r2SCAN meta-GGA predicts that gold at the Σ3 (110) twist boundary in body-centered cubic molybdenum (A = 0.84 nm² per solute) (remark: this method missed its lab check) has an impurity segregation energy from substitutional solution in bulk molybdenum, energetically most favourable site (negative if bound) of -0.46 eV.